Calculations on a freestanding sheet of ordered PtSe0.75S1.25 with GFN1-xTB (tight binding) (remark: doubtful: the cell and its end members may not have kept one structure) yield a mixing energy relative to isostructural PtS2 and PtSe2 sheets of -10.70 meV per atom.